When Ta substitutionals on Ti sites at the (011) TB in C54 TiSi₂ (0.88 solute atoms per nm², with a the shortest axis and c the longest) is calculated with r2SCAN meta-GGA (remark: the solute's site lies off the boundary plane), the shortest Ta-Si distance is 2.52 Å, the shortest Ta-Ti distance is 3.18 Å, the Bader charge of the Ta solute is 0.87 e and the expansion normal to the boundary, relative to the clean one is 0.01 Å.